Computed values

At the r2SCAN meta-GGA level, Y5CSe4 (I4/m) shows a mean Bader basin volume V_Bader of Y of 15.7 Å³, a mean Bader basin volume V_Bader of C of 23.2 Å³ and a mean Bader basin volume V_Bader of Se of 31.1 Å³.
At the r2SCAN meta-GGA level, Ca2La2Ru (P4/mmm) shows a Ca 3d PDOS at EF (states/eV/Ca atom) of 0.39, a La 5d PDOS at EF (states/eV/La atom) of 0.93, a La 4f PDOS at EF (states/eV/La atom) of 0.067 and a Ru 4d PDOS at EF (states/eV/Ru atom) of 0.20.
At the r2SCAN+rVV10 level, Sr5CaSb4 (C2/m) shows a bulk modulus of 29 GPa.
At the r2SCAN meta-GGA level, LaSc2Ga2 (I4/mmm) shows a magnetic moment per atom of 0.00 Bohr magnetons per atom.
According to r2SCAN meta-GGA, CuAg2In4 (C2/m) has a mean atomic volume of 21.1 Å³ per atom.
According to r2SCAN meta-GGA, Zr2Mo3Mn (R-3m) has a Mo quadrupolar coupling constant CQ (absolute value) of 1.98 MHz, a highest ν_NQR(Mo) of 0.558 MHz, a zz component of the Mn electric-field-gradient tensor in its principal axis system of -3.02 ×10²¹ V/m², a Mn-site field-gradient asymmetry parameter of 0.00, a Mn quadrupolar coupling constant CQ (absolute value) of 24.1 MHz and a highest ν_NQR(Mn) of 7.24 MHz.
According to r2SCAN with spin–orbit coupling, ordered Cs0.5Rb0.5C (Pnma) has a spin-splitting energy ΔE (VB) of 0.00 meV, a valence-band spin-splitting constant of 0.00 eV Å, a conduction-band spin splitting of 0.00 meV and a spin-splitting strength α in the conduction band of 0.00 eV Å.
According to r2SCAN meta-GGA, Mg4PtAu (P4/mmm) has a calculated Eg^SOC of 0.00 eV.